First-principles data

crystal, space group, case, method, formation energy of the dopant with the Fermi level at midgap [eV]
KSc(CO3)2, No. 148, B(C), "the study of a defect (r2SCAN, against HSE06's band edges, with one trapped carrier's self-interaction removed)", 0.14
ZnAlON, No. 31, Be(Al), "the study of a defect (r2SCAN, against HSE06's band edges, with one trapped carrier's self-interaction removed)", 2.30